Computed values

1. low-density non-crystalline InGaZnO4 (mass density 5.53 g/cm³), O atom (neighbours Ga at 1.84 Å (which has 3 O), Ga at 1.84 Å (4 O), Zn at 2.04 Å (5 O); 2.45 Å from the defect) at an O vacancy with one H 2.3 Å away (charge 0; as H on metal; the missing O was bonded to 1 Ga and 2 Zn; the metals nearest to the vacant site are Ga at 1.6 Å, Zn at 2.0 Å, Zn at 2.7 Å, Ga at 3.0 Å and Ga at 3.7 Å): DFT-r2SCAN (remark: a learned potential made the glass; the structure isn't a minimum in HSE06; it may ionize in a larger cell; this form is never the stable one in HSE06) site-projected s spin magnetisation (PAW sphere) 0.004 electrons, p-projected spin density integrated over the atomic PAW sphere 0.043 electrons
2. amorphous indium gallium zinc oxide with an atomic ratio of In:Ga:Zn = 2:1:2, H atom (neighbours Ga at 1.59 Å (which has 3 O), Zn at 1.76 Å (3 O); nearest O at 2.61 and 2.67 Å) at an O vacancy with one H 3.3 Å away (charge 0; as H on metal; the missing O was bonded to 1 In, 1 Ga and 1 Zn; the metals nearest to the vacant site are In at 1.7 Å, Zn at 2.1 Å, In at 2.2 Å, Ga at 3.4 Å and In at 3.5 Å): LAK on r2SCAN geometries (remark: a learned potential made the glass; this form is never the stable one in HSE06) site-projected s spin magnetisation (PAW sphere) 0.000 electrons
3. amorphous indium gallium zinc oxide with an atomic ratio of In:Ga:Zn = 2:1:1, O atom (neighbours Ga at 1.84 Å (which has 4 O), In at 2.12 Å (4 O), In at 2.18 Å (5 O); 3.22 Å from the defect) at an O vacancy with one H 2.3 Å away (charge 0; as H on metal; the missing O was bonded to 4 In; the metals nearest to the vacant site are In at 1.9 Å, In at 2.3 Å, In at 2.6 Å, In at 2.8 Å and In at 3.5 Å): LAK on r2SCAN geometries (remark: a learned potential made the glass; this form is never the stable one in HSE06) site-projected s spin magnetisation (PAW sphere) 0.007 electrons, p-projected spin density integrated over the atomic PAW sphere 0.055 electrons
4. amorphous indium gallium zinc oxide with an atomic ratio of In:Ga:Zn = 1:2:1, Zn atom (neighbours O at 1.93, 1.93 and 2.08 Å; nearest metal Ga at 2.81 Å; 2.14 Å from the defect) at an O vacancy with one H 2.0 Å away (charge 0; as H on metal; the missing O was bonded to 2 Ga and 1 Zn; the metals nearest to the vacant site are Ga at 1.6 Å, Zn at 2.1 Å, Ga at 2.3 Å, Ga at 3.1 Å and Zn at 3.1 Å): HSE06 on r2SCAN geometries (remark: a learned potential made the glass; this form is never the stable one in HSE06) site-projected s spin magnetisation (PAW sphere) 0.052 electrons, p-projected spin density integrated over the atomic PAW sphere 0.053 electrons, d contribution to the atomic spin moment inside the PAW sphere 0.010 electrons
5. amorphous In-Ga-O with In:Ga = 1:1, In atom (neighbours O at 2.10, 2.13, 2.14, 2.15 and 2.25 Å; nearest metal In at 3.17 Å; 7.23 Å from the defect) at an O vacancy holding one H (charge 0; as H on metal; the missing O was bonded to 2 In and 1 Ga; nearest metals Ga at 2.0 Å, In at 2.0 Å, In at 2.1 Å, In at 3.7 Å and Ga at 3.7 Å): HSE06 on r2SCAN geometries (remark: a learned potential made the glass; it may ionize in a larger cell; this form is never the stable one in HSE06) site-projected s spin magnetisation (PAW sphere) 0.003 electrons, p-projected spin density integrated over the atomic PAW sphere 0.000 electrons, d contribution to the atomic spin moment inside the PAW sphere 0.000 electrons
6. amorphous Ga-Zn-O with Ga:Zn = 2:1, Zn atom (neighbours O at 1.96, 1.99 and 2.36 Å; nearest metal Zn at 2.86 Å; 1.81 Å from the defect) with the most spin in its sphere at an O vacancy (charge +1; the missing O was bonded to 2 Ga and 2 Zn; nearest metals Zn at 1.8 Å, Zn at 1.8 Å, Ga at 2.1 Å, Ga at 2.4 Å and Ga at 3.5 Å): HSE06 on r2SCAN geometries (remark: a learned potential made the glass; this form is never the stable one in HSE06) site-projected s spin magnetisation (PAW sphere) 0.107 electrons, p-projected spin density integrated over the atomic PAW sphere 0.055 electrons, d contribution to the atomic spin moment inside the PAW sphere 0.007 electrons
7. amorphous indium gallium zinc oxide with an atomic ratio of In:Ga:Zn = 1:1:2, Zn atom (neighbours O at 1.93, 1.96, 2.01 and 2.01 Å; nearest metal Zn at 2.68 Å; 3.13 Å from the defect) at an O vacancy holding one H (charge 0; as H on metal; the missing O was bonded to 1 In and 2 Zn; nearest metals Zn at 1.7 Å, Zn at 2.0 Å, In at 2.3 Å, Zn at 3.0 Å and Zn at 3.1 Å): HSE06 on r2SCAN geometries (remark: a learned potential made the glass; this form is never the stable one in HSE06) site-projected s spin magnetisation (PAW sphere) 0.001 electrons, p-projected spin density integrated over the atomic PAW sphere 0.001 electrons, d contribution to the atomic spin moment inside the PAW sphere 0.001 electrons
8. amorphous indium gallium zinc oxide with an atomic ratio of In:Ga:Zn = 5:1:6, H atom (neighbours Ga at 1.62 Å (which has 3 O), In at 2.13 Å (3 O); nearest O at 2.74 and 2.82 Å) at an O vacancy holding one H (charge 0; as H on metal; the missing O was bonded to 1 In, 1 Ga and 1 Zn; nearest metals Ga at 2.0 Å, In at 2.1 Å, Zn at 2.5 Å, Zn at 3.3 Å and Zn at 3.7 Å): HSE06 on r2SCAN geometries (remark: a learned potential made the glass; it may ionize in a larger cell; this form is never the stable one in HSE06) site-projected s spin magnetisation (PAW sphere) 0.023 electrons
9. amorphous In-Ga-Zn oxide (In:Ga:Zn = 1:3:2), O atom (neighbours Ga at 1.83 Å (which has 4 O), Ga at 1.88 Å (3 O), Zn at 2.00 Å (4 O); 3.03 Å from the defect) at an O vacancy holding one H (charge 0; as H on metal; the missing O was bonded to 1 In and 2 Ga; nearest metals Ga at 1.7 Å, In at 2.2 Å, Ga at 2.8 Å, Ga at 2.8 Å and Ga at 3.3 Å): HSE06 on r2SCAN geometries (remark: a learned potential made the glass; this form is never the stable one in HSE06) site-projected s spin magnetisation (PAW sphere) 0.008 electrons, p-projected spin density integrated over the atomic PAW sphere 0.055 electrons
10. Ga2O3 (amorphous), O atom (neighbours Ga at 1.85 Å (which has 5 O), Ga at 1.87 Å (4 O), Ga at 1.91 Å (3 O); 5.02 Å from the defect) at an O vacancy holding one H (charge 0; as H on metal; the missing O was bonded to 3 Ga; nearest metals Ga at 1.9 Å, Ga at 2.1 Å, Ga at 2.1 Å, Ga at 3.1 Å and Ga at 3.6 Å): LAK on r2SCAN geometries (remark: a learned potential made the glass; this form is never the stable one in HSE06) site-projected s spin magnetisation (PAW sphere) 0.012 electrons, p-projected spin density integrated over the atomic PAW sphere 0.053 electrons
11. amorphous In-Zn oxide (In:Zn = 1:2), O atom (neighbours Zn at 1.97 Å (which has 4 O), Zn at 2.04 Å (4 O), Zn at 2.04 Å (4 O), In at 2.26 Å (5 O); 2.97 Å from the defect) at an O vacancy with one H 2.4 Å away (charge 0; as H on metal; the missing O was bonded to 2 In and 1 Zn; the metals nearest to the vacant site are In at 1.8 Å, Zn at 1.8 Å, In at 2.4 Å, In at 3.1 Å and Zn at 3.7 Å): DFT-r2SCAN (remark: a learned potential made the glass; this form is never the stable one in HSE06) site-projected s spin magnetisation (PAW sphere) 0.005 electrons, p-projected spin density integrated over the atomic PAW sphere 0.075 electrons
12. In2O3 (amorphous), In atom (neighbours O at 2.04, 2.10, 2.10 and 2.32 Å; nearest metal In at 3.16 Å; 1.62 Å from the defect) at an O vacancy with one H 3.3 Å away (charge 0; as H on metal; the missing O was bonded to 3 In; the metals nearest to the vacant site are In at 1.6 Å, In at 2.1 Å, In at 2.4 Å, In at 3.1 Å and In at 3.8 Å): HSE06 on r2SCAN geometries (remark: a learned potential made the glass; this form is never the stable one in HSE06) site-projected s spin magnetisation (PAW sphere) 0.049 electrons, p-projected spin density integrated over the atomic PAW sphere 0.041 electrons, d contribution to the atomic spin moment inside the PAW sphere 0.011 electrons
13. amorphous In-Ga oxide (In:Ga = 1:2), H atom (neighbours Ga at 1.63 Å (which has 4 O), In at 2.03 Å (4 O); nearest O at 2.55 and 2.55 Å) at an O vacancy holding one H (charge 0; as H on metal; the missing O was bonded to 1 In and 2 Ga; nearest metals Ga at 1.8 Å, In at 2.2 Å, Ga at 2.3 Å, Ga at 3.3 Å and Ga at 3.7 Å): DFT-r2SCAN (remark: a learned potential made the glass; this form is never the stable one in HSE06) site-projected s spin magnetisation (PAW sphere) 0.005 electrons
14. amorphous Ga-Zn-O with Ga:Zn = 5:1, Ga atom (neighbours O at 1.83, 1.83, 1.86 and 1.88 Å; nearest metal Ga at 3.14 Å; 4.22 Å from the defect) at an O vacancy (charge +1; the missing O was bonded to 3 Ga; nearest metals Ga at 1.9 Å, Ga at 2.1 Å, Ga at 2.9 Å, Ga at 3.0 Å and Zn at 3.5 Å): LAK on r2SCAN geometries (remark: a learned potential made the glass; this form is never the stable one in HSE06) site-projected s spin magnetisation (PAW sphere) 0.002 electrons, p-projected spin density integrated over the atomic PAW sphere 0.003 electrons, d contribution to the atomic spin moment inside the PAW sphere 0.001 electrons
15. amorphous In-Zn oxide (In:Zn = 1:1), In atom (neighbours O at 2.10, 2.14, 2.20, 2.23, 2.26 and 2.39 Å; nearest metal Zn at 2.89 Å; 5.44 Å from the defect) at an O vacancy holding one H (charge 0; as H on metal; the missing O was bonded to 1 In and 2 Zn; nearest metals Zn at 1.8 Å, Zn at 1.9 Å, In at 2.7 Å, Zn at 3.2 Å and Zn at 3.7 Å): HSE06 on r2SCAN geometries (remark: a learned potential made the glass; this form is never the stable one in HSE06) site-projected s spin magnetisation (PAW sphere) 0.002 electrons, p-projected spin density integrated over the atomic PAW sphere 0.000 electrons, d contribution to the atomic spin moment inside the PAW sphere 0.000 electrons
16. amorphous indium gallium zinc oxide with an atomic ratio of In:Ga:Zn = 1:4:1, O atom (neighbours Ga at 1.86 Å (which has 4 O), Ga at 1.90 Å (3 O), In at 2.25 Å (6 O); 2.49 Å from the defect) at an O vacancy with one H 3.0 Å away (charge 0; as a hydroxyl; the missing O was bonded to 1 In and 2 Ga; the metals nearest to the vacant site are Ga at 1.4 Å, In at 1.7 Å, Ga at 1.7 Å, Ga at 3.3 Å and Ga at 3.4 Å): HSE06 on r2SCAN geometries (remark: a learned potential made the glass; it may ionize in a larger cell) site-projected s spin magnetisation (PAW sphere) 0.005 electrons, p-projected spin density integrated over the atomic PAW sphere 0.022 electrons
17. amorphous indium gallium zinc oxide with an atomic ratio of In:Ga:Zn = 4:1:1, Zn atom (neighbours O at 1.87, 1.91 and 1.93 Å; nearest metal In at 3.05 Å; 1.96 Å from the defect) at an O vacancy with one H 4.2 Å away (charge 0; as H on metal; the missing O was bonded to 1 In and 2 Ga; the metals nearest to the vacant site are In at 1.9 Å, Zn at 2.0 Å, In at 2.4 Å, In at 2.5 Å and Ga at 3.4 Å): LAK on r2SCAN geometries (remark: a learned potential made the glass; the structure isn't a minimum in HSE06; this form is never the stable one in HSE06) site-projected s spin magnetisation (PAW sphere) 0.000 electrons, p-projected spin density integrated over the atomic PAW sphere 0.015 electrons, d contribution to the atomic spin moment inside the PAW sphere 0.020 electrons
18. amorphous In-Ga-O with In:Ga = 1:5, Ga atom (neighbours O at 1.85, 1.87, 1.88 and 1.88 Å; nearest metal Ga at 2.98 Å; 5.17 Å from the defect) at an O vacancy with one H 2.8 Å away (charge 0; as H on metal; the missing O was bonded to 1 In and 2 Ga; the metals nearest to the vacant site are Ga at 2.1 Å, In at 2.2 Å, Ga at 2.6 Å, In at 2.8 Å and Ga at 3.2 Å): LAK on r2SCAN geometries (remark: a learned potential made the glass; this form is never the stable one in HSE06) site-projected s spin magnetisation (PAW sphere) 0.003 electrons, p-projected spin density integrated over the atomic PAW sphere 0.002 electrons, d contribution to the atomic spin moment inside the PAW sphere 0.001 electrons
19. amorphous Ga-Zn-O with Ga:Zn = 1:5, O atom (neighbours Ga at 1.83 Å (which has 3 O), Zn at 1.99 Å (4 O), Zn at 2.20 Å (5 O), Zn at 2.21 Å (5 O); 2.95 Å from the defect) at an O vacancy with one H 3.4 Å away (charge 0; as H on metal; the missing O was bonded to 1 Ga and 3 Zn; the metals nearest to the vacant site are Ga at 1.6 Å, Zn at 1.9 Å, Zn at 2.4 Å, Zn at 2.5 Å and Zn at 3.3 Å): DFT-r2SCAN (remark: a learned potential made the glass; the structure isn't a minimum in HSE06; this form is never the stable one in HSE06) site-projected s spin magnetisation (PAW sphere) 0.005 electrons, p-projected spin density integrated over the atomic PAW sphere 0.067 electrons
20. amorphous In-Ga-Zn oxide (In:Ga:Zn = 1:3:6), Ga atom (neighbours O at 1.83, 1.85, 1.87 and 1.97 Å; nearest metal In at 3.00 Å; 5.9 Å from the defect) at an O vacancy holding one H (charge 0; as H on metal; the missing O was bonded to 4 Zn; nearest metals Zn at 1.8 Å, Zn at 2.2 Å, Zn at 2.8 Å, Zn at 2.9 Å and In at 3.4 Å): LAK on r2SCAN geometries (remark: a learned potential made the glass; it may ionize in a larger cell; this form is never the stable one in HSE06) site-projected s spin magnetisation (PAW sphere) 0.004 electrons, p-projected spin density integrated over the atomic PAW sphere 0.003 electrons, d contribution to the atomic spin moment inside the PAW sphere 0.001 electrons
21. amorphous Ga-Zn oxide (Ga:Zn = 1:1), Ga atom (neighbours O at 1.87, 1.89, 1.92, 1.95 and 2.19 Å; nearest metal Zn at 2.85 Å; 4.44 Å from the defect) at an O vacancy holding one H (charge 0; as H on metal; the missing O was bonded to 2 Ga and 1 Zn; nearest metals Ga at 1.8 Å, Ga at 1.8 Å, Ga at 3.5 Å, Zn at 3.6 Å and Zn at 3.6 Å): HSE06 on r2SCAN geometries (remark: a learned potential made the glass; this form is never the stable one in HSE06) site-projected s spin magnetisation (PAW sphere) 0.002 electrons, p-projected spin density integrated over the atomic PAW sphere 0.001 electrons, d contribution to the atomic spin moment inside the PAW sphere 0.000 electrons
22. amorphous indium gallium zinc oxide with an atomic ratio of In:Ga:Zn = 2:3:1, Ga atom (neighbours O at 1.87, 1.87 and 1.99 Å; nearest metal Ga at 2.82 Å; 1.98 Å from the defect) with the most spin in its sphere at an O vacancy holding one H (charge 0; as H on metal; the missing O was bonded to 2 In and 2 Ga; nearest metals Ga at 2.0 Å, Ga at 2.0 Å, In at 2.5 Å, In at 2.5 Å and In at 3.5 Å): LAK on r2SCAN geometries (remark: a learned potential made the glass; this form is never the stable one in HSE06) site-projected s spin magnetisation (PAW sphere) 0.170 electrons, p-projected spin density integrated over the atomic PAW sphere 0.130 electrons, d contribution to the atomic spin moment inside the PAW sphere -0.002 electrons
23. amorphous In-Ga-Zn oxide (In:Ga:Zn = 4:2:3), Ga atom (neighbours O at 1.88 and 1.90 Å; H at 1.62 Å; nearest metal Zn at 3.07 Å; 1.62 Å from the defect) with the most spin in its sphere at an O vacancy with one H 2.8 Å away (charge 0; as H on metal; the missing O was bonded to 2 In and 1 Ga; the metals nearest to the vacant site are Ga at 1.8 Å, Ga at 2.3 Å, In at 2.4 Å, Zn at 2.5 Å and In at 2.9 Å): LAK on r2SCAN geometries (remark: a learned potential made the glass; it may ionize in a larger cell; this form is never the stable one in HSE06) site-projected s spin magnetisation (PAW sphere) 0.136 electrons, p-projected spin density integrated over the atomic PAW sphere 0.129 electrons, d contribution to the atomic spin moment inside the PAW sphere -0.001 electrons
24. amorphous indium gallium zinc oxide with an atomic ratio of In:Ga:Zn = 1:1:4, In atom (neighbours O at 2.08, 2.13 and 2.14 Å; nearest metal Zn at 2.78 Å; 2.48 Å from the defect) with the most spin in its sphere at an O vacancy holding one H (charge 0; as H on metal; the missing O was bonded to 1 In and 2 Zn; nearest metals Zn at 1.6 Å, In at 2.1 Å, In at 2.5 Å, Ga at 3.0 Å and Zn at 3.0 Å): DFT-r2SCAN (remark: a learned potential made the glass; this form is never the stable one in HSE06) site-projected s spin magnetisation (PAW sphere) 0.219 electrons, p-projected spin density integrated over the atomic PAW sphere 0.109 electrons, d contribution to the atomic spin moment inside the PAW sphere -0.008 electrons
25. amorphous In-Zn-O with In:Zn = 5:1, In atom (neighbours O at 2.10, 2.12, 2.15, 2.18 and 2.23 Å; nearest metal In at 3.04 Å; 2.2 Å from the defect) at an O vacancy with one H 3.6 Å away (charge 0; as H on metal; the missing O was bonded to 4 In; the metals nearest to the vacant site are In at 2.0 Å, In at 2.2 Å, In at 2.4 Å, In at 2.5 Å and In at 3.5 Å): LAK on r2SCAN geometries (remark: a learned potential made the glass; it may ionize in a larger cell; this form is never the stable one in HSE06) site-projected s spin magnetisation (PAW sphere) 0.027 electrons, p-projected spin density integrated over the atomic PAW sphere 0.031 electrons, d contribution to the atomic spin moment inside the PAW sphere 0.010 electrons
26. amorphous In-Ga-Zn oxide (In:Ga:Zn = 5:1:3), In atom (neighbours O at 2.10, 2.10, 2.11, 2.16 and 2.45 Å; nearest metal In at 3.09 Å; 4.9 Å from the defect) at an O vacancy holding one H (charge 0; as H on metal; the missing O was bonded to 1 Ga and 2 Zn; nearest metals Zn at 1.6 Å, Zn at 2.0 Å, Ga at 2.3 Å, In at 3.1 Å and Ga at 3.4 Å): HSE06 on r2SCAN geometries (remark: a learned potential made the glass; it may ionize in a larger cell; this form is never the stable one in HSE06) site-projected s spin magnetisation (PAW sphere) 0.007 electrons, p-projected spin density integrated over the atomic PAW sphere 0.004 electrons, d contribution to the atomic spin moment inside the PAW sphere 0.004 electrons